Computed values

Compound & Space group & Method & Remark & Result \\
\hline
magnesium zirconium trioxide (MgZrO$_3$) & No. 148 & DFT-HSE06 & - & HSE06 Fermi surface complexity factor for electrons 8.2; minimum eigenvalue of the electron effective mass tensor at the HSE06 level 2.51 mₑ; largest principal electron effective mass (HSE06) 7.15 mₑ; smallest HSE06-calculated vertical energy difference between the electron band and the next band near the CB edge 0.22 eV; assured N$_v$*K* for electrons (HSE06) 8.2; assured conduction-band density of states effective mass at the HSE06 level 10.90 mₑ \\
PdZr$_7$Ge$_8$O$_{32}$ & No. 5 & DFT-r2SCAN & - & formation energy -2.54 eV atom⁻¹ \\
Ca$_3$Pt$_2$Si$_2$(110) surface & No. 57 & DFT-r2SCAN & - & specific surface energy 1.00 J/m2 \\
YRhO$_3$(100) surface & No. 62 & HSE06, as a correction to r2SCAN+rVV10 & about 1.1 eV less on a face of like energy & IP (HSE06) 5.67 eV; depth of the HSE06 conduction band edge below the vacuum level at the most stable surface 3.04 eV \\